Task: estimate the HSE06 result for Nd1 Rb1 Se3 Zn1 (Cmcm) (remark: 4f levels left out).
Answer: calculated band gap 2.88 eV

Q: What does r2SCAN+rVV10 give for Se1 Te1 Ti1 (P2_1/m)?
A: The density is 5.57 g/cm³, the energy above competing phases is 12 meV/atom, the cohesive energy is 4.42 eV/atom and the states at Fermi level is 0.27 per eV per atom.
Experimentally, Se1 Te1 Ti1 (CdI2 type, P-3m1) has a density of 5.79 g/cm³ (X-ray diffraction).

Q: What does r2SCAN give for Pr3Cu2Al3 (Cmcm)?
A: The bulk modulus is 59 GPa.

Task: estimate the PBEsol result for a Bi3 Cu1 La5(11-20) slab (P6_3/mcm).
Answer: surface energy 0.89 J/m2

Q: What does r2SCAN give for SiTe (silicon monotelluride) (R3m)?
A: The volume is 25.3 Å³/atom.

Q: What does r2SCAN+rVV10 give for a Cd1 Mg1 O2(10-14) slab (R-3m)?
A: The surface energy is 1.04 J/m2.

Q: What does HSE06 give for As1 Bi2 S2 (C2/m)?
A: The calculated band gap is 0.68 eV.

Task: estimate the r2SCAN result for the Be_i defect in N4 Ti1 Zr3 (R-3m).
Answer: binding energy of one added Be atom -2.94 eV, volume that one added Be atom takes up 8.7 Å³ and change of the cell's net moment with one Be atom added 0.00 μB

Task: estimate the r2SCAN+U result for Cd1 Co4 Mg3 O32 P8 Sr4 (P1).
Answer: shear modulus 46 GPa and Young's modulus 118 GPa

Task: estimate the r2SCAN+rVV10 result for In4 La1 (Imma).
Answer: bulk modulus 57 GPa

Q: What does HSE06 give for Au3 S2 Sb1 Se2 (C2)?
A: The calculated band gap is 1.24 eV.

Q: What does r2SCAN give for Ir2 Mo1 Ti3 (P-3m1)?
A: The net magnetic moment is 0.00 μB/atom.

Q: What does r2SCAN give for 9R-barium manganite (R-3m)?
A: The density is 6.19 g/cm³, the energy above competing phases is -28 meV/atom and the cohesive energy is 5.38 eV/atom.
Experiment gives BaMnO3 (β, hexagonal, P63/mmc) a density of 6.07 g/cm³ (pycnometry).

Q: What does r2SCAN give for a Ni1 P2 W1(10-13) slab (P6_3/mmc) (spin polarisation off)?
A: The work function is 4.90 eV.

Q: What does r2SCAN give for Ir1 O12 Y6 (R-3)?
A: The net magnetic moment is 0.00 μB/atom.

Task: estimate the r2SCAN result for B5 Lu3 O12 (Pmna).
Answer: formation energy -3.15 eV/atom